DFT results

rev-vdW-DF2 gives Janus SnSSe an incompressibility of 34 GPa. SevenNet-l3i5 (machine-learned potential) predicts that ordered InSb$_{0.25}$As$_{0.75}$ (Cmmm, #65) has an incompressibility of 55 GPa. SevenNet-0+D3(BJ) (machine-learned potential) gives CdCs$_{2}$Te$_{2}$O$_{6}$ (R-3m, #166) an incompressibility of 42 GPa. r²SCAN+rVV10 gives Be3CoO4 (I-42m) an incompressibility of 204 GPa. GGA-PBE gives YSc2AlN4 (R3m) an incompressibility of 192 GPa. MACE-MPA-0 (machine-learned potential) predicts that PtRhFe$_{2}$B$_{4}$ (Pm, #6) has an incompressibility of 227 GPa. PET-OMat-S (machine-learned potential) gives NiZnSi$_{2}$O$_{6}$ (C2/c, #15) an incompressibility of 91 GPa. PET-MAD-S 1.6 (machine-learned potential) gives CdBeSeTe (P3m1, #156) an incompressibility of 51 GPa.